chalcopyrite AgAlSe₂ (space group I4̄2d), mercury substitutional on aluminum, 1 of 8 replaced; RPBE (remark: doubtful: it includes the strain energy of another functional's geometry); substitution energy E_sub 2.64 eV
KHgAs (space group P6₃/mmc), indium substitutional on mercury, 1 of 8 replaced; DFT (PBEsol); substitution energy E_sub 0.44 eV